First-principles data

orthorhombic BaMg₂Ga₆ in Immm by TM => density of states N(E) averaged over approximately E_F ± 0.2 eV 0.324 states/eV per atom
tetragonal LaRh₄In₆(001) in I4̄2m, 14.9 Å thick film by DFT-HSE06 => density of states N(E) averaged over approximately E_F ± 0.2 eV 0.400 states/eV per atom
ZrIrPdAl in F-43m, (110) surface, 4.5 Å film by DFT-PBEsol => density of states N(E) averaged over approximately E_F ± 0.2 eV 0.770 states/eV per atom
monoclinic La₈Al₂Ge(001) in C2/m, 13.4 Å thick film by DFT-r2SCAN => density of states N(E) averaged over approximately E_F ± 0.2 eV 0.946 states/eV per atom
rhombohedral BaMgAgGa in R3m by DFT-HSE06 => density of states N(E) averaged over approximately E_F ± 0.2 eV 0.528 states/eV per atom, average v_F 3.903 10⁵ m/s
Mg3La4Sc in P4/mmm by HSE12s => density of states N(E) averaged over approximately E_F ± 0.2 eV 0.908 states/eV per atom
MnCo4Pd in P2/m, (110) surface, 8.9 Å film by DFT-r2SCAN => density of states N(E) averaged over approximately E_F ± 0.2 eV 0.669 states/eV per atom, spin polarisation near the Fermi level -61.05 %, largest on-site spin moment 4.149 μB
Ru2Co5 in R-3m, (10-11) surface, 11.0 Å film by AM05 => density of states N(E) averaged over approximately E_F ± 0.2 eV 1.333 states/eV per atom, spin polarisation near the Fermi level -46.20 %, largest on-site spin moment 1.883 μB
PtNiAgAl3 in P3m1, (11-20) surface, 4.3 Å film by DFT-HSE06 (remark: doubtful) => density of states N(E) averaged over approximately E_F ± 0.2 eV 0.514 states/eV per atom
cubic CrIr₃(111) in Pm3̄m, 6.5 Å thick film by r²SCAN+SOC => density of states N(E) averaged over approximately E_F ± 0.2 eV 1.064 states/eV per atom, largest on-site spin moment 3.029 μB, maximum magnitude of the site-projected orbital moment 0.090 μB
tetragonal Mg₃PtAu₂(101) in P4/mmm, 6.0 Å thick film by DFT-HSE06 => density of states N(E) averaged over approximately E_F ± 0.2 eV 0.356 states/eV per atom
cubic PuRh₃(111) in Pm3̄m, 4.5 Å thick film by DFT-PBEsol => density of states N(E) averaged over approximately E_F ± 0.2 eV 4.051 states/eV per atom
monoclinic TaMo₂S₆ in Cm, isolated sheet, 1L by vdW-DF3-opt2 => density of states N(E) averaged over approximately E_F ± 0.2 eV 0.321 states/eV per atom
tetragonal Pt₅Al in P4/mmm by DFT (LDA) => density of states N(E) averaged over approximately E_F ± 0.2 eV 1.144 states/eV per atom
tetragonal Co₃PtNi₂(001) in I4₁/amd, 21.0 Å thick film by DFT-PBEsol => density of states N(E) averaged over approximately E_F ± 0.2 eV 1.203 states/eV per atom, spin polarisation near the Fermi level -71.86 %, largest on-site spin moment 1.964 μB
Pt₈Al, (100) thin film, film thickness ~8 Å, {110}-oriented with respect to the parent cubic axes, Cu in place of the outermost Pt by DFT-PBEsol => density of states N(E) averaged over approximately E_F ± 0.2 eV 0.577 states/eV per atom
Mn₂Fe₃Co₂, (110) thin film, roughly 11 angstroms thick, using the ordered phase's crystallographic axes by WC => density of states N(E) averaged over approximately E_F ± 0.2 eV 1.308 states/eV per atom, spin polarisation near the Fermi level -1.34 %, largest on-site spin moment 2.543 μB
orthorhombic LaSn(001) in Cmcm, 13.2 Å thick film by DFT-PBEsol => density of states N(E) averaged over approximately E_F ± 0.2 eV 0.860 states/eV per atom
orthorhombic ordered In₀.₅Al₀.₅As₀.₅Sb₀.₅ in Pmmn by DFT-r2SCAN => density of states N(E) averaged over approximately E_F ± 0.2 eV 0.357 states/eV per atom
Heusler MnFe2Al in Fm-3m by vdW-DF-cx (remark: not the ground state) => density of states N(E) averaged over approximately E_F ± 0.2 eV 0.593 states/eV per atom, average v_F 1.087 10⁵ m/s, spin polarisation near the Fermi level 77.28 %, largest on-site spin moment 2.198 μB
cubic MgRh₂Si(110) in Fm3̄m, 10.5 Å thick film by r²SCAN+D3(BJ) (remark: doubtful) => density of states N(E) averaged over approximately E_F ± 0.2 eV 0.338 states/eV per atom
TiV2Si6 in C222, (001) surface, 12.8 Å film by DFT (LDA) => density of states N(E) averaged over approximately E_F ± 0.2 eV 0.640 states/eV per atom
trigonal YScCu₂Ga₂(112̄0) in P3̄m1, 8.5 Å thick film by DFT-r2SCAN => density of states N(E) averaged over approximately E_F ± 0.2 eV 0.600 states/eV per atom
Pt2Se3Te in P21/m, sheet, 2 layers by rVV10 => density of states N(E) averaged over approximately E_F ± 0.2 eV 0.293 states/eV per atom